First-principles data

crystal, symmetry, method, strongest IR peak position [1/cm], intensity of the strongest IR band [km/mol], IR intensity summed over all modes [km/mol], highest polar LO phonon frequency [1/cm]
Ba2PtF6, Cmce, r²SCAN, 266, 316, 1842, 564
orthorhombic PbVO₃Cl, "Pnma, No. 62", r2SCAN+rVV10 and r2SCAN, 313, 2039, 5483, 1012